{"formula": "vanadium disulfide (VS₂)", "case": "atomically thin sheet", "xc": "PBE+U", "highest spin moment of any atom [Bohr magnetons]": 1.100}
{"formula": "lead bromide (PbBr₂)", "case": "atomically thin sheet", "xc": "DFT-PBE", "electron affinity χ [eV]": 4.58}
{"formula": "HfZrGe₂O₈", "sg": "P2", "case": "applied [010]–[001] shear of +3.38%", "xc": "DFT-PBEsol", "remark": "doubtful", "hole effective mass mh* harmonically averaged over directions [mₑ]": 1.741}
{"formula": "Pt₆GeSi₂", "sg": "P31m", "case": "external pressure of 4 GPa", "xc": "DFT-PBE", "density of states within about 0.2 eV of the Fermi energy [states/eV per atom]": 0.180}
{"formula": "Ag2CoAl", "sg": "Fm-3m", "xc": "DFT-PBEsol", "magnetization M [μB/atom]": 0.34}
{"formula": "Pb₂Hg₃S₅", "sg": "I4̄m2", "xc": "DFT-PBE", "calculated lowest direct bandgap [eV]": 0.581}
{"formula": "LiYCr₃O₈", "sg": "P3m1", "xc": "PBE+U", "magnetization M [μB/atom]": 0.46}
{"formula": "SiGe₅N₈", "sg": "Pm", "case": "(001)-plane biaxial strain: +2.4%, cell clamped out of plane", "xc": "DFT (LDA)", "electron effective mass m* [mₑ]": 0.27}
{"formula": "Zn₃S₂Se", "sg": "P3m1", "case": "external pressure of 1.5 GPa", "xc": "DFT-PBE", "calculated electronic band gap [eV]": 1.70}
{"formula": "Pt2GeSi", "sg": "P21/m", "case": "+2.25% shear strain between [010] and [001]", "xc": "DFT (LDA)", "density of states within about 0.2 eV of the Fermi energy [states/eV per atom]": 0.268}
{"formula": "Cd₄Sb₂O", "sg": "I4/mmm", "xc": "DFT-PBE", "ΔEf [eV per atom]": -0.18}
{"formula": "Cs₂PbGeO₄", "sg": "C2", "xc": "mBJ", "remark": "doubtful", "hole effective mass mh* harmonically averaged over directions [mₑ]": 4.881}